Computed values

We ran HSE06 ΔSCF on r2SCAN+rVV10 geometries on a Se atom (bonded to 2 H, and to Hf of the surface) of intact adsorbed H2Se on amorphous HfO2 with 6.7 OH per nm² (coverage 0.84 per nm²) (remark: not checked against measurements; one small patch, and a learned potential made the glass) and found that its Se 3d5/2 binding energy shift relative to Se bonded to 2 H in gas-phase H$_{2}$Se is -1.40 eV.